Q: What does HSE give for NiAuIn (Imma) (+1% uniaxial deformation along [010])?
A: The volume is 18.5 Å³ per atom.

Q: What does GGA-PBEsol give for ReCoGe (P63/mmc)?
A: The volume is 12.7 Å³ per atom.